Simulation summary

## orthorhombic V6CN5 [#38]
DFT-PBEsol results
remark: without LO-TO splitting
ω_max(Γ): 756 cm-1

## monoclinic Ca3VO4 [#13]
SevenNet-l3i5 (machine-learned potential) results
average volume per atom: 13 A^3/atom

## monoclinic MgCdZn2TeSe3 [#8], +1.5% [010]/[001] shear strain
DFT-PBEsol results
lowest ω_opt(Γ) (< 0 if imaginary): 52.26 cm-1

## tetragonal Cr2Mn3Al [#123], at p = 5 GPa
optB88-vdW results
near-Fermi-level density of states (DOS, window half-width ≈ 0.2 eV): 0.655 states/eV per atom